Calculated properties

1. AsSeCl [No. 186], 2D slab, 2 layers: rVV10 cleavage energy Ecl 0.5 J/m^2
2. FeTa2S6 [No. 12], 2D slab, 2 layers: rVV10 cleavage energy Ecl 0.4 J/m^2
3. HgPtCl6 [No. 12], 2D slab, 3 layers: r2SCAN+D3(BJ) cleavage energy Ecl 0.3 J/m^2
4. Bi5SbSe2Te7 [No. 8], 2D slab, 2 layers: r2SCAN+D3(BJ) cleavage energy Ecl 0.3 J/m^2
5. Lu2PbCl2 [No. 166], 2D slab, 3 layers: rVV10 cleavage energy Ecl 0.3 J/m^2
6. Sb2S3 [No. 2], 2D slab, 2 layers: PET-OMat-S+D3(BJ) (machine-learned potential) cleavage energy Ecl 0.4 J/m^2
7. LuSbI6 [No. 5], 2D slab, 1 layer: r2SCAN+D4 cleavage energy Ecl 0.1 J/m^2
8. ordered W0.4Mo0.6Se2 [No. 8], 2D slab, 1 layer: PET-OMAD-S+D3(BJ) (machine-learned potential) cleavage energy Ecl 0.9 J/m^2
9. SnPtO4 [C2/m], sheet, 2 layers: r2SCAN+D3(BJ) cleavage energy Ecl 0.5 J/m^2
10. HfZr2TiTe8 [No. 10], 2D slab, 2 layers: r2SCAN+D3(BJ) cleavage energy Ecl 0.4 J/m^2
11. ZrPtSSe3 [Pm], sheet, 3 layers: rVV10 cleavage energy Ecl 0.5 J/m^2
12. YHBrI [No. 186], 2D slab, 3 layers: rVV10 cleavage energy Ecl 0.3 J/m^2
13. W4MoS6Te4 [Cm], sheet, 2 layers: r2SCAN+D3(BJ)-ATM cleavage energy Ecl 0.3 J/m^2
14. AgCuS6 [C2/m], sheet, 2 layers: r2SCAN+D3(BJ) (remark: doubtful: the cells may differ in a second way, such as a distortion that only some of them made, so their differences needn't come from the stated change) cleavage energy Ecl 0.3 J/m^2
15. CdI2-type SiS2 [No. 164], 2D slab, 3 layers: r2SCAN+rVV10 cleavage energy Ecl 0.3 J/m^2
16. NbSn2S6 [No. 12], 2D slab, 2 layers: r2SCAN+rVV10 cleavage energy Ecl 0.3 J/m^2